Simulation summary

α-cristobalite SiO2(101) surface with a coverage of 4.9 Cl/nm², etch step (*O)SiCl3 + HF(g) → *OH + SiCl3F(g) (HF breaking the last Si-O back bond; once the site has reacted with 2 HCl), periodic slab with a lateral area of 1.63 nm²; r2SCAN+rVV10; E_HOMO − E_vac of the slab before reaction: -8.27 eV; slab LUMO energy vs. vacuum before the reaction step: -1.70 eV; μ_⊥(TS) − μ_⊥(initial surface) per cell, positive toward the vacuum: -0.59 e Å